First-principles data

Compound  Symmetry  Method  Result
Pb6Zn3Ca2 (130)  Cmcm  r2SCAN meta-GGA  workfunction 3.89 eV
Pt3Ru3Nb2  Pmmm  r2SCAN meta-GGA  ΔHf -0.54 eV/atom